Calculated properties

crystal, system, theory, remark, "incorporation energy per Ca dopant from rocksalt CaO, with monoclinic HfO₂ as by-product [eV per Ca]", doping-induced shift of the dopant-side vacuum level relative to the far-side vacuum level [eV]
unsupported 6-cation-layer (100) slab cleaved from ferroelectric o-HfO₂ (Pca21), "c as the polar axis, adsorbate-free 1×2 supercell of area 51 Å² containing 1 Ca_Hf and 1 V_O, dopants in the second cation layer from the surface", r²SCAN+rVV10, not checked against measurements; includes a move of the O vacancy to the surface, 0.649, -0.16